MnCoPdNi (Pmm2), (001) plane strained biaxially by +4.5% by DFT (PBEsol) -> average DOS within approximately ±0.2 eV of the Fermi level 0.862 states/eV per atom, ⟨vF⟩ 2.813 10⁵ m/s, near-EF spin polarization -52.44 %, largest on-site spin moment 3.467 μB, E(ε) − E(0) 51.05 meV per atom, mean in-plane stress σ∥ (positive = tensile) 14.01 GPa
Ba2ZrTiO6 (Pmm2), +1.6% uniaxial strain along [100], other dimensions held by DFT (PBEsol) (remark: doubtful) -> directional harmonic mean hole mass ⟨1/mh*⟩⁻¹ 1.232 m0
ScInN₂ (C2/m), (001) plane strained biaxially by -2% by DFT (PBEsol) (remark: doubtful) -> E(ε) − E(0) 12.95 meV per atom
L10 MnAl by DFT (PBE) -> formation enthalpy -0.27 eV/atom [experiment: MnAl (phase not stated): formation enthalpy = -43.4 kJ/mol]